Simulation summary

* third intermediate in the aqueous oxidation of the Ge-Sn bond of GeF3-SnH3 (a cluster model of GeSn) by peracetic acid, 3 further explicit waters, etchant at 1 mol/L, multistep oxidation; at this point: with the bond broken and nothing in its place: B3LYP-D4/C-PCM Ge-Sn distance (bond to the leaving group) 4.612 Å
* second TS in the aqueous Ge-Sn bond-breaking reaction between HF and the GeH3-SnH3 cluster model of GeSn, 3 further explicit waters, etchant at 1 mol/L, direct path with no adduct; at this point: 2 H transfers: B3LYP-D4/C-PCM Ge-Sn distance (bond to the leaving group) 3.720 Å, magnitude of the imaginary frequency 1289 cm-1
* fourth transition state in the aqueous cleavage of the Ge-Sn bond of GeF3-SnH3 (a cluster model of GeSn) by F⁻, 3 further explicit waters, etchant at 1 mol/L, associative path; at this point: Ge-O forms: B3LYP-D4/C-PCM Ge-Sn distance (bond to the leaving group) 4.653 Å, magnitude of the imaginary frequency 55 cm-1, Ge-O distance (forming bond) 3.265 Å, angle between the forming bond and the bond to the leaving group 105 degrees
* TS3 structure on the aqueous-phase pathway for Ge–Sn scission of GeH2(OH)-SnH3 (a molecular model of GeSn) by the HF2⁻ anion, 3 further explicit waters, etchant at 1 mol/L, direct path with no adduct; at this point: H transfer: B3LYP-D4/C-PCM Ge-Sn distance (bond to the leaving group) 4.700 Å, magnitude of the imaginary frequency 1310 cm-1
* fifth transition state in the aqueous oxidation of the Ge-Sn bond of GeF3-SnH3 (a cluster model of GeSn) by peracetic acid, 3 further explicit waters, etchant at 1 mol/L, multistep oxidation; at this point: Ge-O forms and O-O breaks: B3LYP-D4/C-PCM Ge-Sn distance (bond to the leaving group) 4.059 Å, magnitude of the imaginary frequency 454 cm-1, Ge-O distance (forming bond) 2.414 Å, angle between the forming bond and the bond to the leaving group 53 degrees
* transition state in the aqueous oxidation of the Ge-Sn bond of GeH3-SnH3 (a cluster model of GeSn) by H2O2, 3 further explicit waters, etchant at 1 mol/L, one-step oxidation; at this point: Ge-O forms, Sn-O forms, Ge-Sn breaks and O-O breaks: B3LYP-D4/C-PCM Ge-Sn distance (bond to the leaving group) 2.718 Å, magnitude of the imaginary frequency 482 cm-1, Ge-O distance (forming bond) 2.485 Å, angle between the forming bond and the bond to the leaving group 54 degrees
* aqueous GeH3-SnH3, before any attack on the bond shown by the dash: B3LYP-D4/C-PCM Ge-Sn distance (bond to the leaving group) 2.610 Å
* third intermediate in the aqueous cleavage of the Ge-Sn bond of Ge(OH)3-SnH3 (a cluster model of GeSn) by HF2⁻, 3 further explicit waters, etchant at 1 mol/L, associative path; at this point: with the bond broken and a new group on the center: B3LYP-D4/C-PCM Ge-Sn distance (bond to the leaving group) 5.193 Å
* first transition state in the aqueous oxidation of the Ge-Sn bond of Ge(OH)3-SnH3 (a cluster model of GeSn) by HO2⁻, 3 further explicit waters, etchant at 1 mol/L, multistep oxidation; at this point: Ge-O forms: B3LYP-D4/C-PCM Ge-Sn distance (bond to the leaving group) 2.620 Å, magnitude of the imaginary frequency 64 cm-1, Ge-O distance (forming bond) 2.505 Å, angle between the forming bond and the bond to the leaving group 81 degrees
* fourth intermediate in the aqueous oxidation of the Ge-Sn bond of GeF3-SnH3 (a cluster model of GeSn) by peracetic acid, 3 further explicit waters, etchant at 1 mol/L, multistep oxidation; at this point: with the bond broken and nothing in its place: B3LYP-D4/C-PCM Ge-Sn distance (bond to the leaving group) 5.615 Å